At the DFT (LDA) level, the (100) surface of MnFeNi2 (I-4m2) (3.6 Å film) (remark: doubtful) shows a spin polarisation near the Fermi level of -61.46 %.